revPBE predicts that MoSiC2 (P3m1) (P3m1 order with 12% unlike pairs) has a density of states within about 0.4 eV of the Fermi energy of 0.408 states/eV per atom.